orthorhombic Mg2CuO3 in Immm by DFT (PBE) => DOS near E_F (about ±0.2 eV) 0.490 states/eV per atom, spin polarization near the Fermi level -70.19 %, largest atomic spin magnetic moment 0.577 μ_B
monoclinic W3Mo in P2/m, +1.5% uniaxial strain along [100] by TPSS => DOS near E_F (about ±0.2 eV) 0.479 states/eV per atom
TaWS2Se2 in P3m1, +1.5% biaxial strain in the (0001) plane by PBE+D3(BJ) => DOS near E_F (about ±0.2 eV) 0.430 states/eV per atom, strain energy E_s 6.344 meV per atom, mean in-plane normal stress in the tension-positive convention 3.529 GPa
tetragonal BaCu3Ga4 in P4/mmm by DFT (r2SCAN) => DOS near E_F (about ±0.2 eV) 0.426 states/eV per atom